Computed values

With r2SCAN+rVV10, we obtain for a free-standing (101) film of 5 cation layers cut from tetragonal (P42/nmc) HfO2 (indexed on a 3.6 × 3.6 × 5.2 Å cell, with 5 H2O taken up on each face per 45 Å² cell) (remark: not checked against measurements; it may have no barrier to the lower form; only metastable) a mean net Bader charge of H2O attached to 1 cation at the surface of -0.02 e.